First-principles data

## HfTiPt4Zn2 in P4/mmm
r²SCAN results
bulk modulus: 209 GPa

## tin diselenide in Fd-3m
r²SCAN results
ΔH_f: -0.4 eV per atom
lab value: SnSe2 (P-3m1): formation enthalpy = -124.7 kJ/mol (298 K)

## Ag2BeGeS4 in I-4, (100) surface
r²SCAN results
specific surface energy: 0.6 J/m2

## NaLaSn2(P2S6)2 in P1
SCAN results
theoretical density: 3.24 g/cm³